DFT results

Sc14HfTi (space group #38) | r²SCAN | E_f 0.03 eV atom⁻¹
NdRuSi (space group #129) | r²SCAN | E_f -0.83 eV atom⁻¹
Cu3GaV4O14 (space group P1) | r2SCAN+U | E_f -1.92 eV atom⁻¹
Ca2MnSi2 (space group #12) | r²SCAN | E_f -0.51 eV atom⁻¹
KIn4S5Cl (space group P21/m) | r²SCAN | E_f -1.02 eV atom⁻¹
PbNiSi2O6 (space group #15) | r2SCAN+U | E_f -2.39 eV atom⁻¹
tetragonal Rb2KScF6 | r²SCAN | E_f -3.57 eV atom⁻¹
LaMg2Cu (space group #63) | r²SCAN | E_f -0.17 eV atom⁻¹